First-principles data

Compound & System & Method & Remark & Result \\
\hline
tetragonal ZrO₂:Si (P42/nmc, Si at 6.25% of cations) & on a (111) polar-phase template at +2% epitaxial strain, in its own energetically favored orientation, one Zr₃₀Si₂O₆₄ quasirandom configuration & r²SCAN+rVV10 & the tetragonal cell is distorted, and is tetragonal only on average & Bader charge of Si (average) 3.31 e; Bader charge of Zr (average) 2.69 e; Bader charge of O (average) -1.37 e \\
Si-doped monoclinic HfO₂ (P21/c) with 6.25% of cation sites substituted & on a (001) polar-phase template at -1% epitaxial strain, in its own energetically favored orientation, one Hf₃₀Si₂O₆₄ quasirandom configuration & r²SCAN+rVV10 & the monoclinic phase is strongly distorted & Bader charge of Si (average) 3.30 e; Bader charge of Hf (average) 2.72 e; Bader charge of O (average) -1.38 e \\